Calculated properties

We ran rev-vdW-DF2 on Si-terminated hexagonal MoSi2(10-11) with O in place of one Si atom 4.5 Å below the surface (off-site relaxation of O) and found that its distance from O to the nearest Mo is 2.20 Å.